Within ωB97M-V/SMD//B3LYP-D4, the first intermediate in the aqueous cleavage of the Al-Sb bond of Al(OH)2(H2O)-SbH2 (a cluster model of AlSb) by H3PO4 (3 further explicit waters, etchant at 1 mol/L, a path on which the metal first binds the new group; at this point: with the bond whole and a new group other than water on the metal) is found to have a Wiberg bond index of the Al–Sb bond to the leaving group of 0.85, an intrinsic atomic orbital (IAO) charge on the Al center of 1.21 e and an intrinsic atomic orbital (IAO) charge of the departing antimony of -0.09 e.